r2SCAN+U gives Cl6CuMnTl2 [I4/m] a Cu spin moment magnitude (with SOC) of 0.50 μ_B, a Mn spin moment magnitude (with SOC) of 4.33 μ_B and a total spin magnetic moment with spin-orbit coupling of 4.00 μB per formula unit. r2SCAN+U predicts that BCu2FeO5 [P1] has an E_f of -1.6 eV per atom. r2SCAN predicts that AlAu4Ga2Sr [R-3m] has an unscreened free-electron (Drude) plasma energy of 5.69 eV, a lowest bare plasma energy over all polarisations of 2.56 eV, a ħω of the lowest plasmon of 11.61 eV, a localised surface plasmon Q factor (−ε_1/ε_2) for 633 nm light of 0.31, a total solar absorptance of an opaque surface of 29 % and a daylight transmission at 10 nm thickness of 19 %. r2SCAN+rVV10 gives PaRb3S8 [I-42m] a Rb 4p orbital occupancy per atom of 6.0, an occupied Rb 4p band centre relative to the VBM of -10.63 eV, a Pa 6d orbital occupancy per atom of 2.8, a Pa 5f orbital occupancy per atom of 1.7, an occupied Pa 5f band centre relative to the VBM of -1.59 eV and a S 3p orbital occupancy per atom of 4.4. r2SCAN+rVV10 gives As2MnSe4 [C2/m] a closest As–Se contact distance of 2.41 Å and a closest Mn–Se contact distance of 2.64 Å. r2SCAN gives In2Rh3Zr [Cmmm] an Im ε_inter at ħω = 3 eV of 16 and an Im ε_inter at ħω = 5 eV of 12. r2SCAN predicts that AlAuPt2 [P4/mmm] has a mean Pt Bader volume of 19.9 Å³, a mean Au Bader volume of 17.2 Å³ and a mean Al Bader volume of 4.3 Å³. r2SCAN+U shifted to the HSE06 gap predicts that CoGaNa2O4 [R-3m] has an absorption threshold for vertical transitions at α = 1 μm⁻¹ of 4.38 eV, a calculated onset energy in excess of the band gap E_g of 0.12 eV, an absorption threshold for vertical transitions at α = 10 μm⁻¹ of 4.49 eV, a direct contribution to the absorption coefficient at 589 nm of 0.00 per μm and a theoretical maximum power conversion efficiency of a 0.5 μm thick solar cell from direct absorption of 0.0 %. r2SCAN predicts that Sc2Pt3Si5 [Cmc21] has a DOS at the Fermi level of 0.16 per eV per atom. r2SCAN predicts that Au3Ba2In4Zn [P-4m2] has a DOS at the Fermi level of 0.53 per eV per atom. r2SCAN gives Au4Mg5 [P6_3/mcm] an Au 5d orbital occupancy per atom of 9.8 and a band center ε_5d − E_F of occupied Au states of -4.97 eV. r2SCAN predicts that Ga2Pd8Te [C2/m] has a mean Pd Bader volume of 16.5 Å³, a mean Ga Bader volume of 11.1 Å³ and a mean Te Bader volume of 19.4 Å³.